Computed values

formula  symmetry  case  expt.  method  remark  result
tetragonal lithium indium oxide  -  -  -  derived from r²SCAN and from AFQMC on cohesion (with the RPA's size correction)  -  AFQMC cohesive energy density 0.406 eV/Å³
triclinic Na6Be8O11  P-1  -  -  r2SCAN meta-GGA  -  magnetic moment per atom 0.00 μB/atom
rhombohedral TlSr2SbO6(10-14)  R-3  -  -  r2SCAN meta-GGA  -  surface energy 1.11 J/m2
monoclinic HgGeS(20-1)  P21/m  -  -  r²SCAN+rVV10  -  surface energy 0.28 J/m2
MgBeSe2  I-42d  -  -  G0W0 with the Wannier-Mott model (from r²SCAN)  with the binding by the Wannier-Mott model  computed G0W0+BSE optical gap 4.42 eV; lowest G₀W₀-BSE excitation energy at Q = 0 4.42 eV
zinc-blende GaP  F-43m  (110) surface  surface energy 1.9 J/m² (zinc-blende, (110) face)  r2SCAN meta-GGA  -  surface energy 0.91 J/m2
orthorhombic Cd3AsI3  Pnma  -  -  r²SCAN+rVV10  -  rigidity modulus 8.9 GPa; E-modulus 24 GPa
hexagonal Hf6NiAl2  P-62m  -  -  r²SCAN+DMFT at 600 K with a fixed double counting, paramagnetic  -  paramagnetic DMFT band gap 0.0 eV; DFT+DMFT mass enhancement factor 1.01; DMFT-calculated electronic heat capacity coefficient per f.u. 19.3 mJ/(mol K²); largest single-axis instantaneous local moment from dynamical mean-field theory 1.04 μB; largest PM-state long-lived site magnetic moment along one axis calculated with DMFT 0.04 μB
D019 Ti3In  P63/mmc  (20-21) surface  -  r2SCAN meta-GGA  -  surface energy 1.84 J/m2
Ti2GeN  P63/mmc  -  -  r²SCAN+DMFT at 600 K, paramagnetic  -  DFT+DMFT mass enhancement factor 1.16; DMFT-calculated electronic heat capacity coefficient per f.u. 5.3 mJ/(mol K²); instantaneous local moment from dynamical mean-field theory 1.524 μB; long-time local moment from DMFT 0.09 μB; paramagnetic DMFT band gap 0.0 eV
tetragonal Sc5Te4  I4/m  -  -  the RPA on formation and cohesion (on r²SCAN's orbitals)  -  RPA cohesive energy 4.23 eV/atom; ΔEf^RPA -1.06 eV/atom
orthorhombic KSi2N3  Cmc21  -  -  r2SCAN meta-GGA  -  crystal density 3.40 g/cc; decomposition energy (negative if stable) 21 meV per atom; cohesive energy (E_coh) 5.21 eV/atom
NbMnP  Pnma  -  -  r2SCAN meta-GGA  -  cell volume per atom 13.5 A^3/atom
tetragonal CuIn3Sb2Te2(001)  P-4m2  -  -  r2SCAN meta-GGA  -  ionisation energy 5.42 eV
monoclinic OsSbTe  P21/c  -  -  r2SCAN meta-GGA  -  cell volume per atom 22.5 A^3/atom
Na2Ni3O5  P-1  -  -  r²SCAN+U  -  magnetic moment per atom 0.00 μB/atom
columbite-(Mn) (manganese niobate)  -  -  density 5.26 g/cm³ (columbite, pycnometry)  r2SCAN meta-GGA  -  crystal density 5.32 g/cc; decomposition energy (negative if stable) -58 meV per atom; cohesive energy (E_coh) 6.44 eV/atom
Mg4Nb2O9  P-3c1  -  -  G0W0 with spin-orbit coupling  -  computed bandgap energy 6.07 eV
cubic Cu3Co3Te2O12  I213  -  -  r²SCAN+U  -  computed bandgap energy 1.66 eV
SrMg2N2  P-3m1  -  -  derived from AFQMC on cohesion (with the RPA's size correction)  -  correlation energy contribution to cohesion 1.81 eV/atom
orthorhombic BaO3  Aea2  -  -  r²SCAN, harmonic  -  softest optical mode frequency at the Γ point (r2SCAN, negative for an unstable mode) 44 cm^-1; ω_max(Γ) (r2SCAN, no LO-TO splitting) 916 cm^-1; ω_min at cell-doubling q-points (r2SCAN, negative if imaginary) 47 cm^-1; largest imaginary phonon frequency (r2SCAN, given as negative, 0 if none) 0 cm^-1; maximum phonon frequency (r2SCAN) 916 cm^-1; r2SCAN phonon frequency averaged over all modes 305 cm^-1
orthorhombic MnNi5  Cmmm  -  -  r2SCAN meta-GGA  -  rigidity modulus 100 GPa; E-modulus 255 GPa
rhombohedral CrF3 (chromium trifluoride)  R-3c  -  ordered moment 3 μB (for Cr, 4.2 K)  r²SCAN+rVV10  -  maximum atomic magnetic moment μ_max 2.37 μB; net magnetization 0.00 T; energetic preference for ferromagnetism over the lowest-lying alternative ordering -9 meV per magnetic atom
Mg6ZnMnO8  P4/mmm  -  -  r²SCAN+U  -  formation energy -2.72 eV/atom